Computed values

Within DFT (PBE), Co3Ag in I4/mmm (no spin) is found to have a lattice constant a of 3.648 Å, a c-axis lattice parameter of 7.274 Å, a D_calc of 9.767 g/cm3 and an average nearest-neighbor distance ⟨dNN⟩ of 2.576 Å.

Ga2PSb in R-3m (on the lattice of In2PSb) was studied in BLYP (remark: doubtful), where its Fermi-level density of states equals 0.693 states/eV per atom and its average vF equals 7.948 10⁵ m/s.

HfTiSi3Ge in Cm was studied in DFT (PBEsol), where its computed energy gap equals 0.00 eV.

An ultrathin sheet of PbTiBr6 (+1.6% uniaxial strain along a shortest lattice vector) was studied in hybrid DFT (HSE06), where its computed energy gap equals 2.38 eV.